Simulation summary

crystal; symmetry; system; functional; remark; formation energy [eV/atom]
AlCrTaC; P-6m2; -; PBEsol; -; -0.4
ZnCd4S4Te; I-4m2; -; HSE06; -; -0.7
Ag5K3F8; Amm2; -; optB88-vdW; doubtful: it includes the strain energy of another functional's geometry; -1.9
Y2GeSb; Cmcm; -; PBEsol; -; -1.0
ZrHfO2; P321; -; HSE06; -; -2.7
Cu4P4As7N; P1; -; r²SCAN; -; 0.1
HfZnN2; P3m1; -; HSE06; -; -1.1
scheelite lutetium vanadate; -; -; r²SCAN; -; -3.3
Ca2SnS3O; Pmc21; -; HSE06; -; -1.6
ThSe2Cl2; C2/m; free-standing 2D crystal, 1 layer; PET-MAD-S 1.6+D3(BJ) (machine-learned potential); -; -1.9
Ti6CON; P42nm; -; PBEsol; -; -1.4
Ni3MnSc2; P63/mmc; -; SCAN+rVV10; doubtful; -0.5
ScMg12; I4/mmm; -; LDA; doubtful: it includes the strain energy of another functional's geometry; 0.1
Ni3Ti2Si4; Cmce; -; BEEF-vdW; doubtful: it includes the strain energy of another functional's geometry; -0.7
CdCa2O3; Immm; -; PBEsol; -; -2.4
Mg4CaBa3P4H4; I4mm; -; AM05; doubtful: it includes the strain energy of another functional's geometry; -0.8
Mo4Ta5; I4/mmm; -; MACE-MPA-0 (machine-learned potential); -; -0.2
As5P; Aem2; -; r2SCAN+D3(BJ); doubtful: it includes the strain energy of another functional's geometry; 0.0
WV8; I4/mmm; -; MACE-MPA-0 (machine-learned potential); -; 0.0
ZrY5N6; C2/m; -; SevenNet-0 (machine-learned potential); -; -1.7
AuIrVNb5; Pmm2; -; LDA; doubtful: it includes the strain energy of another functional's geometry; -0.2
TiAg2K2S4; P1; -; r2SCAN+rVV10; doubtful: it includes the strain energy of another functional's geometry; -1.1
Au2Cu; I4/mmm; -; OFR2; doubtful: it includes the strain energy of another functional's geometry; 0.0
MnGdSb2O8; P2; -; HSE06; -; -1.9
In2RbCsAs2O; Cm; -; rSCAN; doubtful: it includes the strain energy of another functional's geometry; -0.9
Ag3Mg4; I4/mmm; -; r²SCAN; -; -0.2
InAg5Au6; Immm; -; r²SCAN; -; -0.1
In2CuSb2; P21/c; -; r2SCAN+D4+SOC; doubtful: it includes the strain energy of another functional's geometry; 0.0
Cu3MnTe4; P-43m; -; PBEsol; -; -0.1
MoCoNi2; I4/mmm; -; PET-OMat-S (machine-learned potential); -; -0.1
Ga5P2Sb3; Imm2; -; r2SCAN-L; doubtful: it includes the strain energy of another functional's geometry; -0.3
HfZrIr6B; F-43m; -; PBEsol; -; -0.8